Computed values

PBE+D3(BJ) predicts that ordered In0.5Ga0.5Se (space group No. 160) has a ΔE_f of -0.5 eV atom⁻¹. rev-vdW-DF2 predicts that ScCl2 (space group No. 225) has a ΔE_f of -1.8 eV atom⁻¹.